{"compound": "t-phase Hf0.5Zr0.5O2 (P42/nmc) doped with 3.12% Ga (cation-site basis) and 1.56% F (anion-site basis)", "system": "zero pressure, one Zr16Hf15GaO63F SQS", "method": "r²SCAN+rVV10", "effective coordination number (ECN) of Ga": 4.0, "mean bond length of gallium atoms [Å]": 1.885, "effective coordination number (ECN) of Hf": 6.4, "mean bond length of hafnium atoms [Å]": 2.130, "effective coordination number (ECN) of Zr": 6.6, "mean bond length of zirconium atoms [Å]": 2.148}
{"compound": "AlN", "system": "Ni_Al center, 1×10^20 uncharged defects per cm³, each with 3 unpaired electrons, mean over directions", "method": "r²SCAN + T-matrix and Boltzmann transport", "remark": "this method missed its lab check; leaves out scattering by the defect's spin or reorientation", "κL (300 K, boundary MFP 20 nm) [W/m·K]": 29.7, "κL (300 K, boundary MFP 100 nm) [W/m·K]": 63.1, "κL (300 K, boundary MFP 1000 nm) [W/m·K]": 111}
{"compound": "H/Al0.25Ga0.75N(0001), with the reaction site excluded from the H coverage", "system": "reaction NH3(g) + CH3* → NH2* + CH4(g) (exchange with a surface group; the molecule's H atom bonds to the surface group's C atom, and the rest of the molecule stays on the surface) at a surface Ga atom, H coverage of 3/4 monolayer, adjacent Ga-H group, surface supercell of 1.04 nm²", "method": "r²SCAN+rVV10", "remark": "not checked against measurements; one random arrangement of the alloy", "adsorption energy before reaction (negative if bound) [eV]": -2.09, "E_rxn (separated products vs. separated reactants) [eV]": -0.79, "ΔE_rxn from the separated reactants to the adsorbed products, prior to desorption [eV]": -0.71}
{"compound": "SiO2", "system": "O primary knock-on atom (PKA), α-quartz structure, PKA coordinated by 2 Si, 180-atom supercell, T = 0 K, recoil direction ~3° from [000-1] and 45° from the direction to a bonded neighbor, impact parameter 1.2 Å to the Si atom 1.1 Å ahead, single trajectory at a PKA energy of 20.6 eV", "method": "r²SCAN molecular dynamics", "PKA displacement at t = 2.9 fs [Å]": 0.45, "PKA displacement at t = 3.67 fs [Å]": 0.56, "PKA displacement at t = 6.14 fs [Å]": 0.88, "PKA displacement at t = 8.76 fs [Å]": 1.19, "PKA displacement at t = 12.53 fs [Å]": 1.61, "PKA displacement at t = 19.43 fs [Å]": 2.22}